First-principles data

1. bare W(100) slab, recoil ejection of W from the surface, 13.4 eV recoil of the topmost W atom (9 W-W bonds to the surface) at 25° to the outward normal, random open azimuth, 0.80 nm² supercell, 0 K, one trajectory: r2SCAN molecular dynamics force pulling the W back (at 17.44 fs) 3.44 eV/Å, force pulling the W back (at 32.99 fs) 3.23 eV/Å, force pulling the W back (at 49.53 fs) 3.06 eV/Å, force pulling the W back (at 70 fs) 2.92 eV/Å, force pulling the W back (at 94.9 fs) 2.37 eV/Å, force pulling the W back (at 121.36 fs) 2.05 eV/Å